{"compound": "MgCd₃S₂Se₂", "space_group": "R3m", "system": "biaxially strained by +1% in the (0001) plane", "method": "HSE06", "theoretical smallest valence-to-conduction band gap at the same k-point [eV]": 1.308, "strain energy [meV/atom]": 1.462, "direction-averaged in-plane stress σip (positive for tension) [GPa]": 1.290}
{"compound": "Sc₅Ge₃", "space_group": "P6₃/mcm", "system": "+0.8% axial strain in the [11̄00] direction", "method": "HSE06", "atomic volume [Å³/atom]": 20.2}
{"compound": "Ru₄Si₃Ge", "space_group": "R3", "system": "-2.4% axial strain in the [11̄00] direction", "method": "HSE06", "c lattice constant [angstrom]": 8.287, "density [g/cm3]": 8.954, "mean nearest-neighbour distance [angstrom]": 2.370, "shortest Ge–X distance (X in the first shell) [angstrom]": 2.415, "maximum first-shell Ge–neighbour separation r_max [angstrom]": 2.983, "mean transverse strain ε_trans [%]": 0.671}
{"compound": "TiZrO₄", "space_group": "C2/m", "system": "+3% strain along [001], no Poisson relaxation", "method": "r2SCAN", "remark": "doubtful", "CBM effective mass [mₑ]": 3.02}
{"compound": "Ca₂YSbO₆", "space_group": "Fm3̄m", "method": "MACE-MPA-0 (machine-learned potential)", "lowest ω_opt(Γ) (< 0 if imaginary) [1/cm]": -225.7}
{"compound": "Fe₂C", "space_group": "I4/mcm", "system": "at p = 4 GPa", "method": "r2SCAN", "electronic DOS in a window of about ±0.2 eV centered on the Fermi energy [states/eV per atom]": 0.687, "degree of spin polarisation around EF [%]": -9.48, "largest on-site spin moment [Bohr magnetons]": 2.378}
{"compound": "Sr2FeTaO6", "space_group": "P4/mmm", "method": "PBEsol", "electronic DOS in a window of about ±0.2 eV centered on the Fermi energy [states/eV per atom]": 0.269, "degree of spin polarisation around EF [%]": -43.52, "largest on-site spin moment [Bohr magnetons]": 3.107}
{"compound": "NpSi₃", "space_group": "P4/mmm", "method": "LDA", "ΘD (elastic) [K]": 461.4}
{"compound": "Mg2YPO6", "space_group": "R3", "method": "HSE06", "atomic volume [Å³/atom]": 10.2}
{"compound": "Pd3Se4", "space_group": "C2/m", "method": "HSE12s", "atomic volume [Å³/atom]": 19.4}
{"compound": "CO₂", "space_group": "Pnma", "method": "r2SCAN+D3(BJ)", "formation energy per atom [eV atom⁻¹]": -1.40}
{"compound": "Sn₃Si₃N₈", "space_group": "Pm", "method": "r2SCAN", "atomic volume [Å³/atom]": 13.3}
{"compound": "Ag₂Sb₂MnTe₆", "space_group": "C2/m", "method": "HSE06", "magnetic moment [μB per atom]": 0.39}
{"compound": "Cd₄ZnS₅", "space_group": "R3m", "system": "biaxially strained by +2.4% in the (0001) plane", "method": "r2SCAN", "out-of-plane strain ε⊥ for the (0001) orientation [%]": -1.996}
{"compound": "Cu₂ZnGeSTe₃", "space_group": "Cm", "method": "PET-MAD-S 1.6 (machine-learned potential)", "atomic volume [Å³/atom]": 24.8}
{"compound": "Sn₂ZrS₄Te₂", "space_group": "P3̄m1", "system": "-2.25% axial strain in the [112̄0] direction", "method": "WC", "theoretical bandgap energy [eV]": 0.00}
{"compound": "Co₂NiCu₃Sn₂", "space_group": "Pm", "system": "-1% axial strain in the [001] direction", "method": "PBEsol", "magnetic moment [μB per atom]": 0.22}
{"compound": "GePtO₄", "space_group": "I4₁md", "method": "TM", "atomic volume [Å³/atom]": 10.3}
{"compound": "In₂SnGeGa₂Se₆", "space_group": "Amm2", "method": "LDA", "theoretical bandgap energy [eV]": 0.00}
{"compound": "Ta2CrFeRu2", "space_group": "C2/m", "method": "r2SCAN", "remark": "doubtful", "shortest Ta–X distance (X in the first shell) [angstrom]": 2.834, "maximum first-shell Ta–neighbour separation r_max [angstrom]": 3.084}
{"compound": "Co₃Pd₂Fe₃", "space_group": "P3m1", "method": "HSE06", "electronic DOS in a window of about ±0.2 eV centered on the Fermi energy [states/eV per atom]": 0.353, "degree of spin polarisation around EF [%]": -41.55, "largest on-site spin moment [Bohr magnetons]": 3.288}
{"compound": "Mg₇Se₅Te₂", "space_group": "R3m", "method": "r2SCAN", "hole eff. mass (directional harmonic avg.) [mₑ]": 0.551}
{"compound": "Y₂TaN₃O", "space_group": "Immm", "method": "RPA@r2SCAN", "formation energy per atom [eV atom⁻¹]": -1.87}
{"compound": "LiIrSi₂O₆", "space_group": "R3", "method": "PBEsol", "theoretical bandgap energy [eV]": 2.54}